{"formula": "CCl₃F₃Sn", "sg": "No. 12", "xc": "r2SCAN+D3(BJ)", "formation energy per atom [eV/atom]": -1.38}
{"formula": "TaNi₂Al₂Ge", "sg": "No. 139", "xc": "WC", "remark": "doubtful: it includes the strain energy of another functional's geometry", "formation energy per atom [eV/atom]": -0.39}
{"formula": "Cu2ZnSnS2Se2", "sg": "P1", "xc": "DFT-PBEsol", "formation energy per atom [eV/atom]": -0.43}
{"formula": "Be3PbS4", "sg": "P-43m", "xc": "DFT-r2SCAN", "formation energy per atom [eV/atom]": -0.70}
{"formula": "MnCrF5", "sg": "C2/c", "xc": "RPA@r2SCAN", "formation energy per atom [eV/atom]": -2.89}
{"formula": "Zr₈Au₂GaPd", "sg": "No. 89", "xc": "DFT-PBEsol", "formation energy per atom [eV/atom]": -0.44}
{"formula": "V4Zn4Co", "sg": "I4/mmm", "xc": "vdW-DF-cx", "remark": "doubtful: it includes the strain energy of another functional's geometry", "formation energy per atom [eV/atom]": -0.02}
{"formula": "CoPdNi₄", "sg": "No. 12", "xc": "DFT-r2SCAN", "formation energy per atom [eV/atom]": 0.04}